| compound | symmetry | case | functional | remark | ΔEb for e⁻ capture (Marcus), initial charge state +2 [eV] |
|---|---|---|---|---|---|
| diamond cubic Si | Fd-3m | Ge on Si's site next to Te on Si's site, net spin 0 μB at charge +2 and 1 μB at charge +1 | HSE06 | such barriers missed their lab check, and real ones can be far lower | 1.25 |